Pt4S8Se5Sn4Te3 (Cm, monoclinic); DFT-LDA (remark: doubtful: it includes the strain energy of another functional's geometry); excess enthalpy over a mechanical mixture of P3m1 SnPtS2Se2 and P3m1 SnPtS2Te2 17.48 meV per atom